DFT results

compound & space group & system & functional & remark & computed electronic band gap [eV] \\
\hline
CoPt2 & I4/mmm & - & HISS & - & 0.00 \\
ScPtNiGa (10-10) surface & P63mc & 14.4 Å slab & HSE & - & 0.00 \\
FrTlCl3 (1 1 0) surface & Fm-3m & 15.6 Å slab & r2SCAN+D4 & - & 1.42 \\
Ag2HgSnSTe3 & Cm & - & r²SCAN & doubtful: the gap is so narrow that the bands may be crossed or inverted & 0.11 \\
CdCl2-type NiO2 & - & ultrathin sheet, number of layers: 4 & TASK & - & 1.47 \\
ordered Mo0.5W0.5O3 & P1 & - & HSE & - & 2.81 \\
YNiSiN & P4/nmm & - & GGA-PBEsol & - & 0.00 \\
LuScCl4Br2 & C2 & - & HSE06+D3(BJ) & - & 4.85 \\
InBiO2 & R-3m & - & HISS & - & 0.00 \\
FeRhCu2 (1 0 0) surface & I-4m2 & 5.5 Å slab & HSE & - & 0.00 \\
Ba4In4AsP3 & Pm & - & HSE & - & 0.00 \\
KZnSb & P-6m2 & - & r²SCAN & - & 0.87 \\